Task: estimate the r2SCAN meta-GGA result for amorphous Si27Te37Se36 (remark: a learned potential made the glass).
Answer: static relative permittivity ε_r 9.21

Q: What does r2SCAN meta-GGA give for melt-quenched amorphous silicon boron oxide (Si0.79B0.21O1.895) (remark: a learned potential made the glass)?
A: The static relative permittivity ε_r is 3.70.

Q: What does r2SCAN meta-GGA give for a-Co-B-W (33 at.% B and 5 at.% W, balance Co) (remark: a learned potential made the glass)?
A: The dens. is 8.883 g/cm^3, the average coordination number is 11.7, the average bond length is 2.348 angstrom and the energy of formation from the elements is -0.0113 eV atom⁻¹.

Q: What does r2SCAN+rVV10 give for amorphous As38Te46Se16 (remark: a learned potential made the glass)?
A: The dens. is 5.179 g/cm^3, the Young's modulus is 17.8 GPa, the average coordination number is 2.41, the average bond length is 2.600 angstrom and the energy of formation from the elements is 0.0786 eV atom⁻¹.

Q: What does r2SCAN with HSE06's shift give for amorphous As10Ge10Te58Se22 (remark: a learned potential made the glass; this method failed a lab check: Tauc gap, between like materials)?
A: The calculated Tauc gap is 0.886 eV.

Task: estimate the r2SCAN meta-GGA result for melt-quenched amorphous Ni-N-Ti (39 at.% N and 6 at.% Ti, balance Ni) (remark: a learned potential made the glass).
Answer: dens. 6.074 g/cm^3, average coordination number 7.84, average bond length 2.282 angstrom and energy of formation from the elements 0.00820 eV atom⁻¹

Task: estimate the r2SCAN with HSE06's shift result for amorphous Ta66Al34 oxide (remark: a learned potential made the glass).
Answer: calculated Tauc gap 4.76 eV and refractive index at a wavelength of 633 nm 1.979

Q: What does r2SCAN meta-GGA give for amorphous Al70Si30 oxide (remark: a learned potential made the glass)?
A: The static relative permittivity ε_r is 9.24.

Task: estimate the r2SCAN meta-GGA result for melt-quenched amorphous bismuth lead oxide (Bi0.61Pb0.39O1.305) (remark: a learned potential made the glass).
Answer: static relative permittivity ε_r 23.6

Task: estimate the r2SCAN+D3 result for melt-quenched amorphous Te-Ge-Sb-Se (25 at.% Ge, 25 at.% Sb and 24 at.% Se, balance Te) (remark: a learned potential made the glass).
Answer: form. energy -0.0414 eV atom⁻¹

Q: What does r2SCAN with HSE06's shift give for melt-quenched amorphous Sb-Se-As (34 at.% Se and 26 at.% As, balance Sb) (remark: a learned potential made the glass; this method failed a lab check: Tauc gap, between like materials)?
A: The calculated Tauc gap is 0.728 eV.

Q: What does r2SCAN with HSE06's shift give for amorphous Zr93Si7 oxide (remark: a learned potential made the glass)?
A: The calculated Tauc gap is 5.16 eV and the refractive index at a wavelength of 633 nm is 2.161.

Task: estimate the r2SCAN meta-GGA result for amorphous SnGaWSiOx (Sn:Ga:W:Si = 63:14:14:9) (remark: a learned potential made the glass).
Answer: static relative permittivity ε_r 12.7

Task: estimate the r2SCAN meta-GGA result for amorphous Ti60Zr28Mg12 oxide (remark: a learned potential made the glass).
Answer: static relative permittivity ε_r 24.9

Q: What does r2SCAN with HSE06's shift give for melt-quenched amorphous zinc silicon tin indium oxide (Zn0.35Si0.29Sn0.22In0.14O1.58) (remark: a learned potential made the glass)?
A: The refractive index at a wavelength of 633 nm is 1.859.

Task: estimate the r2SCAN meta-GGA result for melt-quenched amorphous silicon calcium lithium titanium oxide (Si0.57Ca0.17Li0.14Ti0.12O1.62) (remark: a learned potential made the glass).
Answer: static relative permittivity ε_r 6.83